Computed values

gas-phase reaction MoCp2H2 → MoCp2H + H / a collision-limit estimate on ωB97M(2)//PBE0-D3(BJ) (remark: not checked against measurements) / log10 of an upper bound on the high-pressure rate constant in s⁻¹ (200 °C) -15.0 / log10 of an upper bound on the high-pressure rate constant in s⁻¹ (300 °C) -9.4 / log10 of an upper bound on the high-pressure rate constant in s⁻¹ (400 °C) -5.5